First-principles data

trigonal CdZnS2 in P3m1; PBE; volume 23.1 Å³ per atom
α-rhombohedral elemental boron, under biaxial strain of -1.6% in the (10-10) plane; HSE06; calculated band gap 1.94 eV [experiment: unstrained B (phase not stated): band gap 1.55 eV (298 K)]